Computed values

crystal & system & method & remark & infrared intensity per cell, sum of the two in-plane polarizations [km/mol] \\
\hline
(101)-oriented alpha-cristobalite SiO$_2$ with 4.9 Q3 Si-OH surface sites per nm² & band of the Zn-O stretch of O bonded to Hf and Zn (mixed with the bend of OH bonded to Hf and Si; the lower in wavenumber of 2 such; one mode per cell) at the reacting site after the step Hf-O-H* + ZnEt2 → Hf-O-ZnEt* + C2H6 (earlier: HfCl4 binds at O-H and loses Cl as HCl, then H2O replaces the grafted group's Cl with OH, releasing HCl (three times)), 1.6 nm² surface cell & DFT (PBEsol) & not checked against measurements; another conformer than in r2SCAN+rVV10; the product may have lower forms; less sure, as it couples to atoms that were held; rough, from few k-points & 100 \\